Computed values

optB88-vdW//rev-vdW-DF2 gives the reaction 2 Ni(PF3)4(g) + 9/4 [AlH(CH3)2]2(g) → Ni2Al3(s) + 3/2 Al(CH3)3(g) + 8 PF3(g) + 9/2 CH4(g) (remark: this method missed its lab check, putting depositions too far uphill) an electronic reaction energy of -0.43 eV, a reaction free energy with each gas at 1 bar (200 °C) of -7.27 eV, a reaction free energy with each gas at 1 bar (300 °C) of -8.63 eV and a reaction free energy with each gas at 1 bar (400 °C) of -9.96 eV.
rev-vdW-DF2 gives the reaction W(C6H6)2(g) + 15/2 O2(g) → W(s) + C6H6(g) + 6 CO2(g) + 3 H2O(g) (remark: this method missed its lab check, putting depositions too far uphill) an electronic reaction energy of -33.34 eV, a reaction free energy with each gas at 1 bar (200 °C) of -34.06 eV, a reaction free energy with each gas at 1 bar (300 °C) of -34.26 eV and a reaction free energy with each gas at 1 bar (400 °C) of -34.47 eV.
RPBE//rev-vdW-DF2 predicts that the reaction Co(EtCp)2(g) + 5 CH3CH2OH(g) → Co(s) + 5 CH3CHO(g) + 7 C2H4(g) (remark: this method missed its lab check, putting depositions too far uphill) has an electronic reaction energy of 4.29 eV, a reaction free energy with each gas at 1 bar (200 °C) of -1.41 eV, a reaction free energy with each gas at 1 bar (300 °C) of -2.43 eV and a reaction free energy with each gas at 1 bar (400 °C) of -3.43 eV.
rev-vdW-DF2 predicts that the reaction NiCp2(g) + 10 O2(g) → Ni(s) + 10 CO2(g) + 5 H2(g) (remark: this method missed its lab check, putting depositions too far uphill) has an electronic reaction energy of -41.59 eV, a reaction free energy with each gas at 1 bar (200 °C) of -44.02 eV, a reaction free energy with each gas at 1 bar (300 °C) of -44.41 eV and a reaction free energy with each gas at 1 bar (400 °C) of -44.82 eV.
RPBE//rev-vdW-DF2 predicts that the reaction Ru(acac)3(g) + 7/3 BH3(g) → Ru(s) + 7/3 BH2OC(CH3)(CHC(CH3)(O))(g) + 4/3 C2H4(g) + 2/3 CO2(g) + 5/6 H2(g) (acac: acetylacetonate) (remark: this method missed its lab check, putting depositions too far uphill) has an electronic reaction energy of -4.56 eV, a reaction free energy with each gas at 1 bar (200 °C) of -5.83 eV, a reaction free energy with each gas at 1 bar (300 °C) of -6.09 eV and a reaction free energy with each gas at 1 bar (400 °C) of -6.35 eV.